DFT results

| crystal | symmetry | case | functional | hole conductivity effective mass (directional harmonic mean) [m0] |
|---|---|---|---|---|
| β-SrCN2 | R-3m | +1.6% biaxial strain in the (0001) plane, other dimensions held | mBJ | 1.094 |